Task: estimate the HSE12 result for the SrRhCoAs₂(100) surface (space group I4̄m2) (slab thickness = 3.9 Å).
Answer: density of states within about 0.2 eV of the Fermi level 0.225 states/eV per atom, spin polarisation near the Fermi level 31.87 % and largest spin moment on one atom 2.054 μB

Task: estimate the PBEsol result for neutral Ca_Bi (site 1 of 2) in Ca₃BiO₆ (space group R3̄) (supercell size: 40 atoms).
Answer: density of states within about 0.4 eV of the Fermi level 1.046 states/eV per atom

Q: What does SevenNet-0 (machine-learned potential) give for a neutral Ga vacancy (12-fold site) in IrGa2 (space group P-62m) (27-atom cell, Ga-rich)?
A: The formation energy is 1.04 eV.

Task: estimate the SevenNet-l3i5 (machine-learned potential) result for Hf₃Zr₅C₄S₂O₂ (space group Pm).
Answer: formation energy -1.53 eV per atom

Task: estimate the HSE06 result for the Cd₂OS(110) surface (space group I4̄2d) (slab thickness = 5.8 Å).
Answer: electron affinity 4.04 eV

Task: estimate the SevenNet-0 (machine-learned potential) result for AlTaSe3S (space group C2/m) (remark: doubtful: it includes the strain energy of another functional's geometry).
Answer: formation energy -0.83 eV per atom

Q: What does r2SCAN give for HfV₅Nb₂Co₄ (space group I4/mmm) (remark: doubtful: the reference from which the result counts may be unsound)?
A: The energy of mixing from V3NbCo2 and Hf3NbCo2 in the P4/mmm structure is -34.10 meV/atom.

Q: What does HSE06 give for the Ti₃Ge(001) surface (space group Cmcm) (slab thickness = 9.1 Å) (remark: doubtful: it includes the strain energy of another functional's geometry)?
A: The surface energy is 2.16 J/m².

Task: estimate the r²SCAN+SOC result for the (100) surface of Sr3BiS4 (space group I4/mmm) (9.0 Å film) (remark: doubtful).
Answer: work function 2.87 eV

Task: estimate the PBEsol result for neutral v_Cu (site 2 of 2) in YCu₆Ga₆ (space group C2/m) (supercell size: 26 atoms).
Answer: density of states within about 0.4 eV of the Fermi level 0.285 states/eV per atom

Q: What does PBEsol give for CsRbV2N4 (space group F-43m)?
A: The longitudinal speed of sound in a polycrystal is 6.109 km/s, the transverse speed of sound in a polycrystal is 3.023 km/s and the elastic Debye temperature is 388.7 K.

Q: What does HSE06 give for the ScRuIn(101̄0) surface (space group P6̄2m) (slab thickness = 17.5 Å)?
A: The computed band gap is 0.00 eV.

Task: estimate the LDA result for a sheet of ZrSnS3Se (space group Pmn21) (2 layers) (remark: doubtful).
Answer: ionization energy 6.46 eV

Task: estimate the r2SCAN result for Ru4Pt (space group P63/mmc).
Answer: lattice constant a 2.716 Å and lattice constant c 21.70 Å

Q: What does r2SCAN give for a neutral Zn-on-Cu antisite (site 1 of 2) in PtCu6Zn (space group P4/mmm) (32-atom cell)?
A: The density of states within about 0.4 eV of the Fermi level is 0.274 states/eV per atom.

Q: What does PBEsol give for Pb₆S₅Te (space group C2/m)?
A: The formation energy is -0.51 eV per atom.

Q: What does MACE-MPA-0 (machine-learned potential) give for the NbRhNi₂(001) surface (space group Pmmn) (slab thickness = 9.2 Å)?
A: The surface energy is 2.49 J/m².

Task: estimate the HSE06 result for the (10-10) surface of Ti5Ru (space group P63/mmc) (14.1 Å film).
Answer: work function 3.85 eV

Task: estimate the HSE06 result for neutral Mg_Zn in Mg₄LaZn (space group Pmma) (24-atom supercell, referenced to the pure elements) (remark: doubtful: it includes the strain energy of another functional's geometry).
Answer: formation energy 0.78 eV

Q: What does HSE06 give for the Ag₂SnSe₃(010) surface (space group Cmc2₁) (slab thickness = 11.0 Å)?
A: The mean distance to the nearest neighbour is 2.543 Å, the distance between the film's outermost nuclei is 9.205 Å and the shortest distance between two atoms is 2.434 Å.

Q: What does PBEsol give for neutral Gaᵢ in Ti₃GaC (space group Cmmm) (30-atom supercell, referenced to the pure elements)?
A: The formation energy is 1.24 eV.

Q: What does LDA give for Zn2AgF5 (space group Cmcm) (remark: doubtful)?
A: The hole mass (harmonic mean over directions) is 3.468 m_e.

Task: estimate the PBEsol result for the BeZn₂Te₃(100) surface (space group Imm2) (slab thickness = 4.2 Å).
Answer: surface energy 0.31 J/m²

Q: What does r2SCAN give for neutral Va_V in TiVO₃ (space group R32) (supercell size: 40 atoms) (remark: not the ground state)?
A: The density of states within about 0.4 eV of the Fermi level is 0.340 states/eV per atom, the spin polarisation near the Fermi level is 27.61 %, the net spin moment of the cell is 16.95 μB and the largest spin moment on one atom is 1.856 μB.

Task: estimate the HSE06 result for Cs₂KAu₃C₆ (space group C2/m).
Answer: energy of mixing from CsAuC2 and KAuC2 in the P4/mmm structure 9.361 meV/atom

Task: estimate the PBEsol0 result for Te_Cl (site 3 of 4) in SrCl₄ (space group P1̄) (1/24 substitution).
Answer: computed gap between filled and empty levels 2.233 eV, net spin moment of the cell 1 μB and largest spin moment on one atom 0.614 μB

Task: estimate the r2SCAN result for Zn2InAl3O8 (space group P1).
Answer: computed widest gap near the Fermi level 2.760 eV and computed gap between filled and empty levels 2.760 eV

Q: What does r2SCAN give for Be_Si in xifengite (Fe₅Si₃) (1/12 substitution)?
A: The lattice constant a is 6.709 Å, the lattice constant c is 4.642 Å, the mean distance from the doped site to its 11 nearest neighbours is 2.415 Å and the change in volume per atom is -0.417 %.

Q: What does r2SCAN give for Bi_Nb in NbS (space group P3m1) (1/18 substitution)?
A: The substitution energy is 4.63 eV.

Q: What does HSE06 give for neutral v_Cu in Ag₄CuIn₃ (space group P3m1) (supercell size: 32 atoms) (remark: doubtful)?
A: The density of states within about 0.4 eV of the Fermi level is 0.253 states/eV per atom.

Task: estimate the r2SCAN result for Ni_Co (next to 8 Co and 4 Pt) in Co₅Pt₂Pd (space group I4/mmm) (1/20 substitution).
Answer: density of states within about 0.4 eV of the Fermi level 0.868 states/eV per atom, spin polarisation near the Fermi level -69.08 %, net spin moment of the cell 43.22 μB and largest spin moment on one atom 2.124 μB

Task: estimate the r²SCAN+SOC result for a neutral Ga-on-Cu antisite (site 1 of 4) in Cu4GaTe5 (space group Cm) (30-atom cell).
Answer: density of states within about 0.4 eV of the Fermi level 0.451 states/eV per atom